DFT results

PET-MAD-S 1.6 (machine-learned potential) run on LaCN2F [Cmcm], (100) surface, 3.8 Å film finished: specific surface energy = 0.42 J/m^2
DFT-PBEsol run on (010)-oriented SrMg₂O₃ surface [Immm, orthorhombic], 4.1 Å thick film finished: specific surface energy = 0.94 J/m^2
HISS run on potassium peroxide (KO) [Cmce, orthorhombic], (110) surface, 4.8 Å thick film (remark: doubtful: it includes the strain energy of another functional's geometry) finished: specific surface energy = 0.35 J/m^2
DFT-HSE06 run on (010)-oriented Na₂PtS₂ surface [Immm, orthorhombic], 13.2 Å thick film (remark: doubtful: it includes the strain energy of another functional's geometry) finished: specific surface energy = 0.39 J/m^2
DFT (LDA) run on CsInBr3 [Fm-3m], (110) surface, 16.1 Å film (remark: doubtful: it includes the strain energy of another functional's geometry) finished: specific surface energy = 0.15 J/m^2
r2SCAN+D3(BJ) run on (101̄0)-oriented CaAg₂Ga surface [R3̄m, rhombohedral], 7.8 Å thick film finished: specific surface energy = 0.96 J/m^2
WC run on Ni4Si [I4/m], (110) surface, 15.3 Å film (remark: doubtful: it includes the strain energy of another functional's geometry) finished: specific surface energy = 2.72 J/m^2
PET-OMat-S (machine-learned potential) run on (110)-oriented half-Heusler ZrNiBi surface, 6.6 Å thick film finished: specific surface energy = 0.88 J/m^2
DFT-HSE06 run on (110)-oriented rutile molybdenum dioxide surface [P4₂/mnm, tetragonal], 13.9 Å thick film (remark: doubtful: it includes the strain energy of another functional's geometry) finished: specific surface energy = 1.33 J/m^2
DFT-r2SCAN run on (101̄0)-oriented Sc₂Pd₄ZnIn surface [R3̄m, rhombohedral], 5.2 Å thick film finished: specific surface energy = 1.39 J/m^2
DFT-r2SCAN run on (101̄0)-oriented PtAl₄Si surface [R3̄m, rhombohedral], 3.7 Å thick film finished: specific surface energy = 1.39 J/m^2
r2SCAN+D4 run on (112̄0)-oriented LuLaO₂ surface [R3̄m, rhombohedral], 5.1 Å thick film finished: specific surface energy = 1.69 J/m^2